Simulation summary

At the HSE06 hybrid DFT level, a complex of a Zr atom occupying a Hf lattice site and a Zr atom occupying a Hf lattice site in polar orthorhombic hafnium dioxide in Pca21 shows a net spin moment (charge 0) of 0 μB and a net spin moment (charge -1) of 1 μB.
According to HSE06 hybrid DFT, Hf on Al's site next to La on Al's site in alpha-Al2O3 in R-3c (remark: Hf_Al–La_Al(+3) may not be converged) has a net spin moment (charge +3) of 2 μB.
At the HSE06 hybrid DFT level, a complex of a Si atom occupying a Zr lattice site and a Ga atom occupying a Zr lattice site in m-zirconium oxide (remark: some electrons of Ga_Zr–Si_Zr(-3) may be the host's own; the host may rearrange around Ga_Zr–Si_Zr(-3)) shows a net spin moment (charge -3) of 0 μB.
According to HSE06 hybrid DFT, a complex of the Fe interstitial and a substitutional Ge impurity in diamond cubic elemental silicon in Fd-3m has a net spin moment (charge +1) of 3 μB and a net spin moment (charge 0) of 2 μB.
At the HSE06 hybrid DFT level, a complex of the Ga vacancy and a Sn atom occupying a Ga lattice site in beta-gallia (remark: Sn_Ga–v_Ga(+2) can rearrange into a lower defect; the host may rearrange around Sn_Ga–v_Ga(+2); Sn_Ga–v_Ga can rearrange into a lower defect) shows a net spin moment (charge +2) of 2 μB.
According to HSE06 hybrid DFT, a complex of an O atom occupying a N lattice site and a Mn atom occupying a Ga lattice site in α-gallium mononitride has a net spin moment (charge +2) of 3 μB, a net spin moment (charge +1) of 4 μB and a net spin moment (charge 0) of 5 μB.
According to HSE06 hybrid DFT, a complex of a Si-on-C antisite defect and a B atom occupying a C lattice site in 4H-carborundum in P63mc has a net spin moment (charge +1) of 0 μB, a net spin moment (charge 0) of 1 μB and a net spin moment (charge -1) of 0 μB.
At the HSE06 hybrid DFT level, a complex of a Zr atom occupying a Si lattice site and a C atom occupying an O lattice site in α-quartz silicon(IV) oxide (remark: C_O–Zr_Si(-1) has rearranged away from the named sites) shows a net spin moment (charge -1) of 1 μB.